Calculated properties

bare Mo(110), etch step ClF3(g) → Cl (on 3 Mo) + 3 F (each on 3 Mo) (ClF3 breaking its Cl-F bond), 1.12 nm² cell | rev-vdW-DF2//r2SCAN+rVV10 (remark: not checked against measurements) | reaction energy (from the separated reactants to the product): -12.41 eV
Ge on In's site with added H near the interface of amorphous HfO2 on amorphous In3GaZn2O8, 3.3 Å into the amorphous In3GaZn2O8 from interface 1 | HISS (remark: one site in one model; a metastable level in HSE06; the same calculation in HSE06 missed its lab check) | transition level above valence band of amorphous In3GaZn2O8 (+1/0): 2.17 eV
amorphous InGaZnO_x (In/Ga/Zn molar ratio 1/1/2), O atom (bonded to 2 In and 1 Ga at 1.92 to 2.17 Å), quenched sample no. 2, free of defects | r2SCAN with semicore states (remark: such values missed their lab check; a learned potential made the glass; the sign means little, as η is near 1) | quadrupole coupling C_Q of ¹⁷O: 3.56 MHz
aqueous cleavage of the Si-Si bond of SiH(OH)-SiH2 in the ring SiH(OH)(SiH2)3 (a cluster model of amorphous silicon) by OH⁻, extra explicit waters: 3, etchant: 1 M, mechanism: direct (no adduct), path: alternative to the lowest found | LC-ωPBE-D3(BJ)/SMD//B3LYP-D4 (remark: this method missed its lab check) | Gibbs energy barrier at 25 °C (largest rise from the reactants or any minimum reached first): 63.8 kJ/mol